| formula | space group | system | theory | calculated band gap [eV] |
|---|---|---|---|---|
| Zr2NiPb | P21/m | constrained to the Zr2NiGe lattice | HSE06 hybrid DFT | 0.00 |
| K2PbSe2O8 | R-3m | -2.4% isotropic strain within the (11-20) plane | r2SCAN meta-GGA | 4.26 |
| Ca4H6BrCl | C2/m | +0.75% biaxial strain in the (010) plane | DD-RSH-CAM | 3.43 |
| CNH6F | R3m | +1% isotropic strain within the (0001) plane | HSE06+D3 | 8.00 |